Calculated properties

Crystal, Space group, Functional, Electron band mass [m_0]
huntite-type YFe3(BO3)4, R32, r2SCAN+U, 29.00